Relaxed structures from a DFT study of the reaction AlCl2* → AlCl* + Cl* (decomposition of an adsorbed fragment; the group's Cl moves to a surface Ge atom that is bonded to its site, and its Al atom bonds to a surface Ge atom that is two bonds from its site) at neighbouring atoms of two dimers in one row (Ge-AlCl2 and Ge-Cl) on otherwise clean Ge(001)-2×1

They can include metastable forms and reference structures, such as a clean host or a free molecule. Learned potentials proposed many of the starting structures, and made any amorphous part.

A slab (AlCl3Ge112H32), relaxed in r2SCAN+rVV10 with the first 64 atoms held:
148
Lattice="16.001 0 0 0 16.001 0 0 0 25" pbc="T T F"
H 2 0.829 6
H 6 0.829 6
H 10.001 0.829 6
H 14.001 0.829 6
H 2 3.171 6
H 6 3.171 6
H 10.001 3.171 6
H 14.001 3.171 6
H 2 4.829 6
H 6 4.829 6
H 10.001 4.829 6
H 14.001 4.829 6
H 2 7.171 6
H 6 7.171 6
H 10.001 7.171 6
H 14.001 7.171 6
H 2 8.83 6
H 6 8.83 6
H 10.001 8.83 6
H 14.001 8.83 6
H 2 11.172 6
H 6 11.172 6
H 10.001 11.172 6
H 14.001 11.172 6
H 2 12.83 6
H 6 12.83 6
H 10.001 12.83 6
H 14.001 12.83 6
H 2 15.172 6
H 6 15.172 6
H 10.001 15.172 6
H 14.001 15.172 6
Ge 2 2 7
Ge 6 2 7
Ge 10.001 2 7
Ge 14.001 2 7
Ge 2 6 7
Ge 6 6 7
Ge 10.001 6 7
Ge 14.001 6 7
Ge 2 10.001 7
Ge 6 10.001 7
Ge 10.001 10.001 7
Ge 14.001 10.001 7
Ge 2 14.001 7
Ge 6 14.001 7
Ge 10.001 14.001 7
Ge 14.001 14.001 7
Ge 0 2 8.414
Ge 4 2 8.414
Ge 8.001 2 8.414
Ge 12.001 2 8.414
Ge 0 6 8.414
Ge 4 6 8.414
Ge 8.001 6 8.414
Ge 12.001 6 8.414
Ge 0 10.001 8.414
Ge 4 10.001 8.414
Ge 8.001 10.001 8.414
Ge 12.001 10.001 8.414
Ge 0 14.001 8.414
Ge 4 14.001 8.414
Ge 8.001 14.001 8.414
Ge 12.001 14.001 8.414
Ge 4.059 -0.001 9.826
Ge 7.987 0.001 9.829
Ge 15.976 0 9.829
Ge 4.02 3.999 9.827
Ge 7.951 4.002 9.831
Ge 12.021 3.999 9.822
Ge 15.946 3.999 9.82
Ge 4.056 7.998 9.819
Ge 7.98 7.998 9.821
Ge 12.053 7.997 9.821
Ge 15.985 8 9.826
Ge 4.007 12.005 9.821
Ge 7.949 12.003 9.815
Ge 12.03 12.008 9.816
Ge 15.942 12.004 9.818
Ge 12.045 15.996 9.839
Ge 2.027 0.001 11.143
Ge 1.973 4 11.145
Ge 2.029 8.001 11.147
Ge 10.021 7.991 11.141
Ge 1.966 12.002 11.147
Ge 9.985 12.025 11.123
Ge 9.989 4.006 11.158
Ge 10.011 15.984 11.183
Ge 6.03 0.002 11.332
Ge 5.98 3.998 11.333
Ge 13.979 3.992 11.323
Ge 6.02 7.989 11.321
Ge 14.018 8.007 11.325
Ge 5.976 12.012 11.305
Ge 13.986 12.017 11.325
Ge 14.018 15.988 11.341
Ge 2.001 2 12.534
Ge 2.002 6 12.534
Ge 9.974 6.005 12.548
Ge 2.002 10.001 12.537
Ge 10.037 10.019 12.465
Ge 1.995 14.004 12.535
Ge 10.002 2.007 12.552
Ge 10.039 13.974 12.577
Ge 5.963 10.018 12.743
Ge 6.001 1.996 12.799
Ge 14.007 1.998 12.793
Ge 6.001 5.992 12.798
Ge 14.03 5.997 12.773
Ge 14.01 10.008 12.773
Ge 5.986 13.993 12.79
Ge 13.966 14.001 12.818
Ge 8.094 9.96 13.963
Ge 11.927 1.837 14.148
Ge 3.912 1.871 14.133
Ge 0.092 2.125 14.132
Ge 8.087 2.128 14.147
Ge 0.097 5.87 14.137
Ge 8.095 5.881 14.123
Ge 11.941 5.982 14.12
Ge 3.913 6.133 14.128
Ge 3.913 9.873 14.133
Ge 0.084 10.132 14.128
Ge 11.912 10.198 14.068
Ge 0.075 13.866 14.122
Ge 3.904 14.132 14.133
Ge 8.06 13.954 14.179
Ge 11.886 13.965 14.176
Ge 9.081 0.034 14.94
Ge 3.015 4.003 14.917
Ge 0.993 8.006 14.914
Ge 3.009 12.001 14.919
Ge 0.982 15.99 14.917
Ge 10.94 3.918 14.958
Ge 11.065 8.098 15.036
Ge 9.099 11.896 15.11
Ge 8.572 7.98 15.299
Ge 3.375 0.002 15.748
Ge 0.624 3.995 15.749
Ge 0.616 12.002 15.743
Ge 11.447 15.931 15.715
Ge 8.557 4.014 15.759
Ge 3.386 8.001 15.75
Ge 11.55 12.024 15.759
Cl 11.233 8.451 17.51
Al 8.975 8.738 17.603
Cl 8.516 10.888 17.656
Cl 8.259 7.801 19.334

A slab (AlCl3Ge112H34), relaxed in r2SCAN+rVV10 with the first 64 atoms held:
150
Lattice="16.001 0 0 0 16.001 0 0 0 25" pbc="T T F"
H 2 0.829 6
H 6 0.829 6
H 10.001 0.829 6
H 14.001 0.829 6
H 2 3.171 6
H 6 3.171 6
H 10.001 3.171 6
H 14.001 3.171 6
H 2 4.829 6
H 6 4.829 6
H 10.001 4.829 6
H 14.001 4.829 6
H 2 7.171 6
H 6 7.171 6
H 10.001 7.171 6
H 14.001 7.171 6
H 2 8.83 6
H 6 8.83 6
H 10.001 8.83 6
H 14.001 8.83 6
H 2 11.172 6
H 6 11.172 6
H 10.001 11.172 6
H 14.001 11.172 6
H 2 12.83 6
H 6 12.83 6
H 10.001 12.83 6
H 14.001 12.83 6
H 2 15.172 6
H 6 15.172 6
H 10.001 15.172 6
H 14.001 15.172 6
Ge 2 2 7
Ge 6 2 7
Ge 10.001 2 7
Ge 14.001 2 7
Ge 2 6 7
Ge 6 6 7
Ge 10.001 6 7
Ge 14.001 6 7
Ge 2 10.001 7
Ge 6 10.001 7
Ge 10.001 10.001 7
Ge 14.001 10.001 7
Ge 2 14.001 7
Ge 6 14.001 7
Ge 10.001 14.001 7
Ge 14.001 14.001 7
Ge 0 2 8.414
Ge 4 2 8.414
Ge 8.001 2 8.414
Ge 12.001 2 8.414
Ge 0 6 8.414
Ge 4 6 8.414
Ge 8.001 6 8.414
Ge 12.001 6 8.414
Ge 0 10.001 8.414
Ge 4 10.001 8.414
Ge 8.001 10.001 8.414
Ge 12.001 10.001 8.414
Ge 0 14.001 8.414
Ge 4 14.001 8.414
Ge 8.001 14.001 8.414
Ge 12.001 14.001 8.414
Ge 4.015 0 9.828
Ge 7.939 -0.001 9.828
Ge 15.94 0.001 9.822
Ge 4.061 4.002 9.828
Ge 7.987 3.997 9.827
Ge 12.053 4.002 9.835
Ge 15.981 4.003 9.832
Ge 4.008 7.996 9.819
Ge 7.952 7.999 9.819
Ge 12.034 7.991 9.812
Ge 15.945 7.998 9.822
Ge 4.055 12.005 9.82
Ge 7.979 12.005 9.816
Ge 12.062 12.007 9.816
Ge 15.986 12.004 9.822
Ge 12.007 15.998 9.831
Ge 1.968 0.007 11.146
Ge 1.97 8.006 11.149
Ge 9.996 7.971 11.12
Ge 2.025 12.01 11.143
Ge 10.027 12.009 11.121
Ge 2.029 4.012 11.151
Ge 10.019 4.005 11.166
Ge 9.963 15.988 11.166
Ge 5.974 0.001 11.338
Ge 13.971 0.009 11.326
Ge 6.034 4.001 11.334
Ge 14.022 4.013 11.345
Ge 5.972 7.991 11.305
Ge 13.983 7.988 11.328
Ge 6.023 12.011 11.318
Ge 14.025 11.995 11.324
Ge 10.065 9.991 12.434
Ge 1.999 2.008 12.534
Ge 2.005 6.01 12.548
Ge 2.014 10.014 12.527
Ge 1.994 14.009 12.536
Ge 9.957 13.981 12.549
Ge 9.994 1.993 12.551
Ge 10.021 6.001 12.55
Ge 5.977 9.992 12.741
Ge 5.996 2.002 12.801
Ge 14.005 2.004 12.798
Ge 5.994 6.008 12.791
Ge 13.986 6.006 12.823
Ge 14.033 9.993 12.779
Ge 5.992 14.001 12.802
Ge 14.023 14.003 12.773
Ge 8.141 9.883 13.9
Ge 11.909 9.969 14.041
Ge 0.092 1.877 14.135
Ge 8.082 1.874 14.148
Ge 3.907 2.13 14.134
Ge 11.918 2.154 14.143
Ge 3.918 5.873 14.14
Ge 11.873 5.923 14.142
Ge 0.09 6.143 14.144
Ge 8.087 6.082 14.129
Ge 0.109 9.863 14.134
Ge 3.916 10.129 14.112
Ge 3.905 13.864 14.134
Ge 11.917 13.985 14.081
Ge 0.091 14.129 14.14
Ge 8.074 14.131 14.163
Ge 0.993 4.01 14.918
Ge 3.049 8.006 14.947
Ge 1.002 11.996 14.915
Ge 3.011 15.997 14.918
Ge 10.967 0.058 14.953
Ge 9.029 3.981 14.963
Ge 8.752 11.928 15.081
Ge 11.258 7.991 15.327
Ge 11.248 11.964 15.298
Ge 8.761 8.066 15.44
Ge 0.621 0.004 15.75
Ge 11.416 4.031 15.75
Ge 3.397 11.985 15.749
Ge 8.583 0.004 15.779
Ge 3.383 4.001 15.752
Ge 0.638 8.006 15.774
H 11.81 8.061 16.761
H 11.664 11.967 16.776
Cl 5.509 8.823 17.203
Cl 8.031 11.301 17.305
Al 7.628 9.005 17.427
Cl 8.385 8.505 19.324

A slab (AlCl3Ge112H32), relaxed in r2SCAN+rVV10 with the first 64 atoms held:
148
Lattice="16.001 0 0 0 16.001 0 0 0 25" pbc="T T F"
H 2 0.829 6
H 6 0.829 6
H 10.001 0.829 6
H 14.001 0.829 6
H 2 3.171 6
H 6 3.171 6
H 10.001 3.171 6
H 14.001 3.171 6
H 2 4.829 6
H 6 4.829 6
H 10.001 4.829 6
H 14.001 4.829 6
H 2 7.171 6
H 6 7.171 6
H 10.001 7.171 6
H 14.001 7.171 6
H 2 8.83 6
H 6 8.83 6
H 10.001 8.83 6
H 14.001 8.83 6
H 2 11.172 6
H 6 11.172 6
H 10.001 11.172 6
H 14.001 11.172 6
H 2 12.83 6
H 6 12.83 6
H 10.001 12.83 6
H 14.001 12.83 6
H 2 15.172 6
H 6 15.172 6
H 10.001 15.172 6
H 14.001 15.172 6
Ge 2 2 7
Ge 6 2 7
Ge 10.001 2 7
Ge 14.001 2 7
Ge 2 6 7
Ge 6 6 7
Ge 10.001 6 7
Ge 14.001 6 7
Ge 2 10.001 7
Ge 6 10.001 7
Ge 10.001 10.001 7
Ge 14.001 10.001 7
Ge 2 14.001 7
Ge 6 14.001 7
Ge 10.001 14.001 7
Ge 14.001 14.001 7
Ge 0 2 8.414
Ge 4 2 8.414
Ge 8.001 2 8.414
Ge 12.001 2 8.414
Ge 0 6 8.414
Ge 4 6 8.414
Ge 8.001 6 8.414
Ge 12.001 6 8.414
Ge 0 10.001 8.414
Ge 4 10.001 8.414
Ge 8.001 10.001 8.414
Ge 12.001 10.001 8.414
Ge 0 14.001 8.414
Ge 4 14.001 8.414
Ge 8.001 14.001 8.414
Ge 12.001 14.001 8.414
Ge 12.003 -0.001 9.836
Ge 15.932 -0.001 9.826
Ge 4.058 4 9.825
Ge 7.984 4.003 9.828
Ge 12.059 4.003 9.831
Ge 15.986 4.001 9.826
Ge 4.007 7.997 9.819
Ge 7.943 7.999 9.819
Ge 12.038 7.991 9.81
Ge 15.945 7.999 9.823
Ge 4.055 12.005 9.818
Ge 7.987 12.003 9.823
Ge 12.074 12.007 9.816
Ge 15.989 12.004 9.82
Ge 4.012 15.999 9.83
Ge 7.938 15.999 9.832
Ge 1.963 0.002 11.147
Ge 1.97 8.004 11.15
Ge 9.998 7.985 11.109
Ge 2.027 12.009 11.143
Ge 10.044 12.031 11.127
Ge 2.028 4.005 11.15
Ge 10.025 4.004 11.159
Ge 9.96 15.99 11.176
Ge 6.025 3.993 11.331
Ge 14.03 3.995 11.335
Ge 5.967 7.996 11.312
Ge 13.981 7.998 11.33
Ge 6.02 12.017 11.315
Ge 14.036 12.005 11.325
Ge 5.97 15.993 11.34
Ge 13.963 15.996 11.336
Ge 10.046 9.994 12.436
Ge 1.994 2.003 12.536
Ge 2 6.005 12.542
Ge 9.984 6.021 12.544
Ge 2.008 10.011 12.527
Ge 1.99 14.005 12.54
Ge 9.995 2.009 12.551
Ge 9.961 13.99 12.58
Ge 5.963 10.005 12.742
Ge 5.988 1.995 12.799
Ge 13.996 1.996 12.799
Ge 5.967 6.001 12.78
Ge 14.014 5.997 12.795
Ge 14.02 10.003 12.782
Ge 5.997 13.994 12.813
Ge 13.984 13.995 12.801
Ge 8.121 9.939 13.904
Ge 8.071 1.839 14.142
Ge 0.084 1.869 14.135
Ge 3.901 2.126 14.135
Ge 11.906 2.106 14.14
Ge 11.915 5.84 14.127
Ge 3.902 5.871 14.139
Ge 8.049 6.05 14.12
Ge 0.095 6.136 14.145
Ge 0.103 9.87 14.128
Ge 3.908 10.135 14.118
Ge 11.916 10.175 14.086
Ge 11.898 13.836 14.15
Ge 3.903 13.862 14.136
Ge 0.076 14.126 14.134
Ge 8.075 14.076 14.183
Ge 0.988 3.999 14.921
Ge 3.043 8.009 14.944
Ge 11.143 8.017 14.897
Ge 0.995 12.001 14.917
Ge 3.006 15.993 14.92
Ge 10.997 15.968 14.916
Ge 8.99 3.947 14.962
Ge 8.896 11.92 15.115
Ge 8.703 8.063 15.389
Ge 0.616 15.997 15.747
Ge 3.379 3.998 15.754
Ge 11.39 3.983 15.761
Ge 0.629 8.009 15.769
Ge 3.389 11.988 15.756
Ge 11.385 11.967 15.789
Ge 8.617 15.975 15.757
Cl 5.536 8.618 17.203
Cl 7.861 11.264 17.286
Al 7.63 8.998 17.431
Cl 8.46 8.455 19.283

A slab (AlCl3Ge112H34), relaxed in r2SCAN+rVV10 with the first 64 atoms held:
150
Lattice="16.001 0 0 0 16.001 0 0 0 25" pbc="T T F"
H 2 0.829 6
H 6 0.829 6
H 10.001 0.829 6
H 14.001 0.829 6
H 2 3.171 6
H 6 3.171 6
H 10.001 3.171 6
H 14.001 3.171 6
H 2 4.829 6
H 6 4.829 6
H 10.001 4.829 6
H 14.001 4.829 6
H 2 7.171 6
H 6 7.171 6
H 10.001 7.171 6
H 14.001 7.171 6
H 2 8.83 6
H 6 8.83 6
H 10.001 8.83 6
H 14.001 8.83 6
H 2 11.172 6
H 6 11.172 6
H 10.001 11.172 6
H 14.001 11.172 6
H 2 12.83 6
H 6 12.83 6
H 10.001 12.83 6
H 14.001 12.83 6
H 2 15.172 6
H 6 15.172 6
H 10.001 15.172 6
H 14.001 15.172 6
Ge 2 2 7
Ge 6 2 7
Ge 10.001 2 7
Ge 14.001 2 7
Ge 2 6 7
Ge 6 6 7
Ge 10.001 6 7
Ge 14.001 6 7
Ge 2 10.001 7
Ge 6 10.001 7
Ge 10.001 10.001 7
Ge 14.001 10.001 7
Ge 2 14.001 7
Ge 6 14.001 7
Ge 10.001 14.001 7
Ge 14.001 14.001 7
Ge 0 2 8.414
Ge 4 2 8.414
Ge 8.001 2 8.414
Ge 12.001 2 8.414
Ge 0 6 8.414
Ge 4 6 8.414
Ge 8.001 6 8.414
Ge 12.001 6 8.414
Ge 0 10.001 8.414
Ge 4 10.001 8.414
Ge 8.001 10.001 8.414
Ge 12.001 10.001 8.414
Ge 0 14.001 8.414
Ge 4 14.001 8.414
Ge 8.001 14.001 8.414
Ge 12.001 14.001 8.414
Ge 4.023 0.003 9.834
Ge 7.945 0.002 9.833
Ge 12.001 0.005 9.829
Ge 15.941 0.001 9.821
Ge 4.055 3.994 9.818
Ge 7.978 3.996 9.816
Ge 12.061 3.991 9.812
Ge 15.991 3.998 9.824
Ge 4.015 8.004 9.82
Ge 7.955 8.003 9.822
Ge 12.037 8.01 9.805
Ge 15.955 8.002 9.819
Ge 4.06 11.999 9.83
Ge 7.977 12.001 9.825
Ge 12.034 11.995 9.835
Ge 15.981 12.001 9.83
Ge 2.032 4.001 11.149
Ge 10.028 3.975 11.118
Ge 10.006 8.03 11.116
Ge 1.969 15.999 11.145
Ge 9.968 0.014 11.176
Ge 1.977 7.999 11.151
Ge 2.027 11.999 11.151
Ge 9.999 11.989 11.173
Ge 13.967 0.002 11.318
Ge 6.016 3.983 11.317
Ge 14.025 3.996 11.317
Ge 5.975 8.006 11.312
Ge 13.987 8.007 11.313
Ge 6.028 12.003 11.343
Ge 14.01 11.997 11.33
Ge 5.984 0.009 11.352
Ge 10.093 6.004 12.407
Ge 1.988 1.997 12.533
Ge 2.022 5.999 12.543
Ge 1.997 9.998 12.543
Ge 1.997 14.002 12.54
Ge 9.956 14.005 12.536
Ge 9.933 2.021 12.567
Ge 9.974 9.981 12.553
Ge 5.989 5.997 12.737
Ge 6.007 2.012 12.83
Ge 14 1.999 12.783
Ge 14.044 6.001 12.759
Ge 5.983 9.987 12.799
Ge 14.009 9.997 12.792
Ge 6.002 14.007 12.81
Ge 14.009 14.006 12.781
Ge 8.174 6.008 13.855
Ge 11.925 5.978 14.015
Ge 0.077 1.862 14.134
Ge 3.898 2.127 14.129
Ge 11.889 2.054 14.099
Ge 3.936 5.86 14.14
Ge 0.102 6.128 14.13
Ge 0.087 9.857 14.143
Ge 8.076 9.939 14.135
Ge 11.888 10.016 14.079
Ge 3.905 10.124 14.141
Ge 3.91 13.866 14.138
Ge 11.899 13.969 14.09
Ge 0.084 14.123 14.136
Ge 8.098 14.125 14.136
Ge 8.089 1.955 14.213
Ge 0.984 3.992 14.907
Ge 3.026 7.986 14.929
Ge 0.986 11.991 14.919
Ge 3.006 15.995 14.919
Ge 10.893 0.01 14.975
Ge 11.225 7.964 15.249
Ge 11.197 4.061 15.331
Ge 8.712 12.025 15.289
Ge 8.698 4.092 15.39
Ge 8.726 7.907 15.416
Ge 11.218 11.989 15.361
Ge 8.526 0.006 15.776
Ge 3.37 3.992 15.752
Ge 0.626 7.987 15.764
Ge 3.376 11.997 15.758
Ge 0.613 15.995 15.751
H 11.796 4.068 16.746
Al 7.821 6.004 16.703
H 11.746 12.008 16.802
Cl 12.056 7.897 17.278
Cl 7.996 12.009 17.356
Cl 5.885 6.099 17.534

A slab (AlCl3Ge112H32), relaxed in r2SCAN+rVV10 with the first 64 atoms held:
148
Lattice="16.001 0 0 0 16.001 0 0 0 25" pbc="T T F"
H 2 0.829 6
H 6 0.829 6
H 10.001 0.829 6
H 14.001 0.829 6
H 2 3.171 6
H 6 3.171 6
H 10.001 3.171 6
H 14.001 3.171 6
H 2 4.829 6
H 6 4.829 6
H 10.001 4.829 6
H 14.001 4.829 6
H 2 7.171 6
H 6 7.171 6
H 10.001 7.171 6
H 14.001 7.171 6
H 2 8.83 6
H 6 8.83 6
H 10.001 8.83 6
H 14.001 8.83 6
H 2 11.172 6
H 6 11.172 6
H 10.001 11.172 6
H 14.001 11.172 6
H 2 12.83 6
H 6 12.83 6
H 10.001 12.83 6
H 14.001 12.83 6
H 2 15.172 6
H 6 15.172 6
H 10.001 15.172 6
H 14.001 15.172 6
Ge 2 2 7
Ge 6 2 7
Ge 10.001 2 7
Ge 14.001 2 7
Ge 2 6 7
Ge 6 6 7
Ge 10.001 6 7
Ge 14.001 6 7
Ge 2 10.001 7
Ge 6 10.001 7
Ge 10.001 10.001 7
Ge 14.001 10.001 7
Ge 2 14.001 7
Ge 6 14.001 7
Ge 10.001 14.001 7
Ge 14.001 14.001 7
Ge 0 2 8.414
Ge 4 2 8.414
Ge 8.001 2 8.414
Ge 12.001 2 8.414
Ge 0 6 8.414
Ge 4 6 8.414
Ge 8.001 6 8.414
Ge 12.001 6 8.414
Ge 0 10.001 8.414
Ge 4 10.001 8.414
Ge 8.001 10.001 8.414
Ge 12.001 10.001 8.414
Ge 0 14.001 8.414
Ge 4 14.001 8.414
Ge 8.001 14.001 8.414
Ge 12.001 14.001 8.414
Ge 4.023 0.003 9.832
Ge 7.948 0.002 9.834
Ge 11.999 0.005 9.833
Ge 15.943 0 9.82
Ge 4.056 3.994 9.817
Ge 7.979 3.996 9.818
Ge 12.062 3.991 9.813
Ge 15.992 3.998 9.823
Ge 4.012 8.004 9.817
Ge 7.955 8.004 9.824
Ge 12.036 8.01 9.807
Ge 15.956 8.002 9.818
Ge 4.06 11.999 9.83
Ge 7.977 12.001 9.826
Ge 12.036 11.996 9.837
Ge 15.982 12.001 9.829
Ge 1.97 -0.001 11.144
Ge 2.032 4.001 11.148
Ge 10.029 3.97 11.122
Ge 10.009 8.03 11.124
Ge 9.97 0.017 11.187
Ge 1.977 7.999 11.151
Ge 2.028 12 11.151
Ge 10 11.993 11.174
Ge 5.981 0.009 11.349
Ge 13.969 0.001 11.315
Ge 6.016 3.982 11.318
Ge 14.027 3.996 11.315
Ge 5.97 8.007 11.307
Ge 13.988 8.007 11.31
Ge 6.027 12.003 11.344
Ge 14.013 11.997 11.328
Ge 10.09 5.996 12.412
Ge 1.988 1.998 12.532
Ge 2.021 6 12.543
Ge 1.996 10 12.541
Ge 1.997 14.003 12.54
Ge 9.946 14 12.549
Ge 9.924 2.029 12.586
Ge 9.965 9.992 12.56
Ge 5.983 5.999 12.733
Ge 6.003 2.009 12.83
Ge 14.007 1.998 12.78
Ge 14.047 6 12.757
Ge 5.978 9.983 12.797
Ge 14.012 9.996 12.789
Ge 5.997 14.008 12.808
Ge 14.013 14.005 12.778
Ge 8.166 6.017 13.854
Ge 11.936 5.967 14.021
Ge 0.079 1.86 14.133
Ge 3.895 2.124 14.129
Ge 11.906 2.055 14.106
Ge 3.935 5.859 14.141
Ge 0.103 6.127 14.129
Ge 0.088 9.855 14.142
Ge 8.064 9.934 14.14
Ge 11.897 10.023 14.082
Ge 3.902 10.121 14.141
Ge 3.908 13.864 14.139
Ge 11.913 13.954 14.096
Ge 0.085 14.123 14.135
Ge 8.084 14.136 14.142
Ge 8.074 1.943 14.224
Ge 0.983 3.991 14.907
Ge 3.025 7.983 14.93
Ge 0.983 11.99 14.919
Ge 3.004 15.993 14.92
Ge 10.913 0.004 14.96
Ge 11.228 7.962 15.237
Ge 8.689 12.027 15.286
Ge 8.678 4.092 15.385
Ge 11.194 4.053 15.352
Ge 8.729 7.906 15.419
Ge 11.22 11.987 15.398
Ge 8.543 0.003 15.783
Ge 3.369 3.99 15.751
Ge 0.623 7.986 15.764
Ge 3.375 11.995 15.758
Ge 0.611 15.994 15.751
Al 7.806 6.003 16.701
Cl 12.06 7.905 17.267
Cl 7.92 12.006 17.334
Cl 5.875 6.12 17.539

A slab (AlCl3Ge112H32), relaxed in r2SCAN+rVV10 with the first 64 atoms held:
148
Lattice="16.001 0 0 0 16.001 0 0 0 25" pbc="T T F"
H 2 0.829 6
H 6 0.829 6
H 10.001 0.829 6
H 14.001 0.829 6
H 2 3.171 6
H 6 3.171 6
H 10.001 3.171 6
H 14.001 3.171 6
H 2 4.829 6
H 6 4.829 6
H 10.001 4.829 6
H 14.001 4.829 6
H 2 7.171 6
H 6 7.171 6
H 10.001 7.171 6
H 14.001 7.171 6
H 2 8.83 6
H 6 8.83 6
H 10.001 8.83 6
H 14.001 8.83 6
H 2 11.172 6
H 6 11.172 6
H 10.001 11.172 6
H 14.001 11.172 6
H 2 12.83 6
H 6 12.83 6
H 10.001 12.83 6
H 14.001 12.83 6
H 2 15.172 6
H 6 15.172 6
H 10.001 15.172 6
H 14.001 15.172 6
Ge 2 2 7
Ge 6 2 7
Ge 10.001 2 7
Ge 14.001 2 7
Ge 2 6 7
Ge 6 6 7
Ge 10.001 6 7
Ge 14.001 6 7
Ge 2 10.001 7
Ge 6 10.001 7
Ge 10.001 10.001 7
Ge 14.001 10.001 7
Ge 2 14.001 7
Ge 6 14.001 7
Ge 10.001 14.001 7
Ge 14.001 14.001 7
Ge 0 2 8.414
Ge 4 2 8.414
Ge 8.001 2 8.414
Ge 12.001 2 8.414
Ge 0 6 8.414
Ge 4 6 8.414
Ge 8.001 6 8.414
Ge 12.001 6 8.414
Ge 0 10.001 8.414
Ge 4 10.001 8.414
Ge 8.001 10.001 8.414
Ge 12.001 10.001 8.414
Ge 0 14.001 8.414
Ge 4 14.001 8.414
Ge 8.001 14.001 8.414
Ge 12.001 14.001 8.414
Ge 4.019 0.006 9.831
Ge 7.948 0.004 9.829
Ge 12.019 0.008 9.828
Ge 15.94 0.002 9.822
Ge 4.039 3.999 9.807
Ge 7.97 3.983 9.831
Ge 12.06 3.976 9.835
Ge 15.989 4.002 9.815
Ge 4.016 8.006 9.825
Ge 7.963 8.002 9.832
Ge 12.043 8.009 9.809
Ge 15.948 8.004 9.823
Ge 4.051 11.997 9.821
Ge 7.974 12.002 9.822
Ge 12.045 11.998 9.836
Ge 15.982 11.999 9.825
Ge 2.023 4.005 11.145
Ge 10.019 8.021 11.125
Ge 2.026 11.995 11.149
Ge 1.969 15.996 11.146
Ge 10.015 3.972 11.161
Ge 1.974 8 11.151
Ge 10 11.944 11.155
Ge 9.978 15.992 11.16
Ge 5.987 0.017 11.342
Ge 13.975 0.005 11.331
Ge 5.993 4.021 11.301
Ge 14.041 4.023 11.32
Ge 5.98 8.02 11.318
Ge 13.986 8.021 11.325
Ge 6.016 11.991 11.322
Ge 14.025 11.99 11.328
Ge 10.116 5.999 12.444
Ge 1.984 1.999 12.524
Ge 2.017 5.999 12.544
Ge 1.995 9.998 12.547
Ge 1.996 13.997 12.538
Ge 10.01 13.978 12.5
Ge 10.003 9.975 12.573
Ge 9.956 1.921 12.668
Ge 5.944 2.046 12.792
Ge 14.021 2.025 12.772
Ge 5.993 6.016 12.75
Ge 14.007 6.021 12.778
Ge 5.998 10.003 12.811
Ge 13.97 10.008 12.812
Ge 5.96 14 12.768
Ge 14.006 13.996 12.776
Ge 8.184 6.065 13.863
Ge 8.073 13.967 14.042
Ge 0.086 1.881 14.125
Ge 3.872 2.148 14.137
Ge 11.971 2.283 14.147
Ge 3.929 5.876 14.138
Ge 11.917 5.917 14.087
Ge 0.085 6.146 14.124
Ge 0.072 9.869 14.133
Ge 8.1 10.007 14.138
Ge 3.91 10.136 14.142
Ge 11.876 10.161 14.142
Ge 11.911 13.838 14.09
Ge 3.901 13.866 14.142
Ge 0.081 14.124 14.126
Ge 7.958 2.284 14.249
Ge 3.004 0.001 14.91
Ge 8.834 0.116 14.903
Ge 11.311 0.071 14.888
Ge 0.976 4.018 14.906
Ge 3.021 8.003 14.928
Ge 0.981 11.995 14.919
Ge 11.284 8.013 15.201
Ge 8.776 7.975 15.399
Ge 8.922 12.02 15.354
Ge 8.877 4.242 15.461
Ge 0.611 0.001 15.735
Ge 3.363 4.016 15.759
Ge 11.447 4.123 15.766
Ge 0.62 8.003 15.755
Ge 3.374 12 15.765
Ge 11.463 12.028 15.811
Al 7.772 6.109 16.667
Cl 12.054 7.924 17.261
Cl 7.854 12.094 17.278
Cl 5.816 6.217 17.452
